Task: estimate the r2SCAN+rVV10 result for CsAc2AgS4 (#63).
Answer: 5p orbital population per Cs atom (occupied states) 6.0, Cs 5p-band center vs. VBM (occupied states) -7.58 eV, 4d orbital population per Ag atom (occupied states) 9.8, Ag 4d-band center vs. VBM (occupied states) -3.20 eV, 6d orbital population per Ac atom (occupied states) 1.8 and 5f orbital population per Ac atom (occupied states) 0.5

Q: What does r2SCAN give for K2NpHfO6 (#225)?
A: The distance to the convex hull is 4 meV per atom, the cohesive energy E_c is 5.99 eV per atom, the density ρ is 6.83 g/cm³ and the DFT+SOC formation energy is -3.069 eV per atom.

Task: estimate the r2SCAN result for L12 Ni3Pt.
Answer: real dielectric function ε_1(633 nm) -14 and optical dielectric constant (imaginary part, 633 nm) 24

Q: What does r2SCAN give for CuAl (Cmcm)?
A: The elastic constant C11 is 183 GPa, the elastic constant C12 is 73.0 GPa, the elastic constant C13 is 73.8 GPa, the elastic constant C22 is 265 GPa, the elastic constant C23 is 89.4 GPa and the elastic constant C33 is 252 GPa.

Task: estimate the r2SCAN result for BaP2TeO8 (#12).
Answer: electron effective mass along b 1.2 m_e, electron effective mass along a direction 14° from [001] 1.8 m_e and effective electron mass at 14° to the a* axis 5.7 m_e

Q: What does r2SCAN give for Y3RhPd2In3 (#189)?
A: The V_zz at the In nucleus is -0.92 ×10²¹ V/m², the EFG asymmetry (In) is 0.66, the In quadrupolar coupling magnitude is 17.2 MHz and the highest In NQR frequency is 2.76 MHz.

Q: What does r2SCAN give for Sc2HfZn2 (#63)?
A: The plasma frequency ω_p is 2.82 eV, the Fermi-surface rms average of v_F is 2.40 ×10⁵ m/s, the resistivity–mean free path product (ρλ) is 16.8 ×10⁻¹⁶ Ω m², the smallest intraband plasma frequency is 1.77 eV, the largest intraband plasma frequency is 3.37 eV and the resistivity–mean free path product along the best axis is 12.4 ×10⁻¹⁶ Ω m².

Q: What does HSE06 give for C34H26Co2N8O10 (#2)?
A: The calculated bandgap energy is 3.9 eV.

Task: estimate the r2SCAN+rVV10 result for C12H13Br2N3Pd (#2).
Answer: electron effective mass along b 1.2 m_e

Q: What does r2SCAN give for Fe5Co6Zn (#71)?
A: The average QTAIM atomic volume of Fe is 10.8 Å^3, the average QTAIM atomic volume of Co is 11.9 Å^3 and the average QTAIM atomic volume of Zn is 11.2 Å^3.

Task: estimate the r2SCAN+U result for SrCoTeO6 (C2).
Answer: 3d orbital population per Co atom (occupied states) 6.9, Co 3d-band center vs. VBM (occupied states) -3.19 eV, 5s orbital population per Te atom (occupied states) 0.7, Te 5s-band center vs. VBM (occupied states) -9.02 eV, 5p orbital population per Te atom (occupied states) 1.2 and Te 5p-band center vs. VBM (occupied states) -5.08 eV

Q: What does r2SCAN give for Ba2Au3ZnIn4 (#115)?
A: The average Ba Bader charge is 1.31 e, the average Au Bader charge is -1.11 e, the average Zn Bader charge is -0.19 e and the average In Bader charge is 0.23 e.

Q: What does r2SCAN give for MgHf2Pt2 (#127)?
A: The real dielectric function ε_1(633 nm) is -0.76 and the optical dielectric constant (imaginary part, 633 nm) is 14.

Q: What does HSE06 give for Rb3Ba2US6 (#12)?
A: The calculated smallest valence-to-conduction band separation at the same k-point is 2.78 eV.

Task: estimate the r2SCAN result for La3Ga4Ge4 (P2/m).
Answer: interband contribution to ε_2 at 3 eV 20 and interband contribution to ε_2 at 5 eV 8.9

Q: What does r2SCAN+rVV10 give for MnTa2Se6 (#12)?
A: The elastic constant C11 is 47.1 GPa, the elastic constant C12 is 13.8 GPa, the elastic constant C13 is 30.6 GPa, the elastic constant C22 is 116 GPa, the elastic constant C23 is 19.6 GPa and the elastic constant C33 is 77.3 GPa.